* KTcAs (space group P4/nmm, no. 129): r2SCAN density 4.03 g/cc, ΔE vs. competing phases 60 meV per atom, atomization energy per atom 3.67 eV atom⁻¹, total density of states (TDOS) at E$_{F}$ 0.55 per eV per atom